Computed values

With r²SCAN+rVV10, we obtain for the reaction Si-O + HF → Si-F + H-O of one molecule with one Si-O bond in amorphous SiO2 of low density (at one 1.62 Å bond picked as typical, with the attacked Si bonded to 4 O, and the leaving O to 2 Si at an angle of 129° to the bond, at the transition state) (remark: the glass is a bond-switching model) an imag. freq. (rest of host fixed) of 464 cm⁻¹, a Si–O distance (attacked atom to leaving atom) of 1.74 Å, a r(Si_attacked–F_molecule) of 1.91 Å, an interatomic distance between the reacting molecule's F and the migrating H of 1.25 Å and an O···H distance (leaving atom to transferred atom) of 1.12 Å.
Calculations on the reaction Si-N + H2 → Si-H + H-N of one molecule with one Si-N bond in hydrogenated amorphous silicon carbonitride (SiCN:H) with 39% H (modelled as Si36N22C28H54) (at one 1.73 Å bond picked as typical, with the attacked Si bonded to 2 N and 2 C, and the leaving N to 1 H and 2 Si at angles of 121° and 123° to the bond, at the transition state) with r²SCAN+rVV10 (remark: the glass is a bond-switching model) yield an imag. freq. (rest of host fixed) of 1039 cm⁻¹, a Si–N distance (attacked atom to leaving atom) of 1.88 Å, a Si–H attack distance (target atom to the attacking atom of the molecule) of 1.82 Å, a H–H separation between the attacking and transferring atoms of the molecule of 1.22 Å and a N···H distance (leaving atom to transferred atom) of 1.16 Å.
Calculations on the reaction Si-Si + HF → Si-F + H-Si of one molecule with one Si-Si bond in hydrogenated amorphous silicon carbide (SiC:H) with 42% H (modelled as Si40C44H60) (at one 2.21 Å bond picked as typical, with the attacked Si bonded to 1 H, 2 C and 1 Si, and the leaving Si to 3 C and 1 Si at angles of 88°, 100° and 115° to the bond, at the transition state) with r²SCAN+rVV10 (remark: the glass is a bond-switching model; other bonds change too; the attacked bond doesn't fully break) yield an imag. freq. (rest of host fixed) of 1029 cm⁻¹, an interatomic distance between the attacked and leaving silicon atoms of 2.41 Å, a r(Si_attacked–F_molecule) of 2.29 Å, an interatomic distance between the reacting molecule's F and the migrating H of 1.34 Å and a Si···H distance (leaving atom to transferred atom) of 1.79 Å.
Calculations on the reaction Si-CH3 + H2O → Si-OH + CH4 of one molecule with one Si-CH3 bond in organosilicate glass (SiCOH) with two methyl groups to three Si (modelled as Si27C18O45H54) (at one 1.84 Å bond picked as typical, with the attacked Si bonded to 3 O and 1 C, and the leaving C to 3 H and 1 Si at angles of 110°, 111° and 111° to the bond, at the transition state) with r²SCAN+rVV10 (remark: the glass is a bond-switching model) yield an imag. freq. (rest of host fixed) of 1147 cm⁻¹, a Si–C distance (attacked atom to leaving atom) of 2.16 Å, a r(Si_attacked–O_molecule) of 1.80 Å, an interatomic distance between the reacting molecule's O and the migrating H of 1.13 Å and a C···H distance (leaving atom to transferred atom) of 1.47 Å.
With r²SCAN+rVV10, we obtain for the reaction P=O + NH3 → P(NH2)-OH of one molecule with one P=O bond in Si₃₂P₄O₇₄ supercell representing PSG with Si/P = 8 (at one 1.45 Å bond picked as typical, with the attacked P bonded to 4 O, and the double bond's O to 1 P, at the transition state) (remark: the glass is a bond-switching model) an imag. freq. (rest of host fixed) of 1258 cm⁻¹, a distance from the attacked P to the double bond's O of 1.56 Å, a r(P_attacked–N_molecule) of 1.91 Å, an interatomic distance between the reacting molecule's N and the migrating H of 1.32 Å and a distance from the double bond's O to the transferred H of 1.20 Å.
Calculations on the reaction Si-N + H2 → Si-H + H-N of one molecule with one Si-N bond in amorphous SiOCN with 11 at.% H (Si₄₀O₄₀N₁₈C₁₀H₁₄ model) (at one 1.74 Å bond picked for a low transition state, with the attacked Si bonded to 1 O, 1 N and 2 C, and the leaving N to 1 H and 2 Si at angles of 113° and 121° to the bond, at the transition state) with r²SCAN+rVV10 (remark: the glass is a bond-switching model; the highest of 2 saddles) yield an imag. freq. (rest of host fixed) of 1261 cm⁻¹, a Si–N distance (attacked atom to leaving atom) of 1.88 Å, a Si–H attack distance (target atom to the attacking atom of the molecule) of 1.78 Å, a H–H separation between the attacking and transferring atoms of the molecule of 1.13 Å and a N···H distance (leaving atom to transferred atom) of 1.23 Å.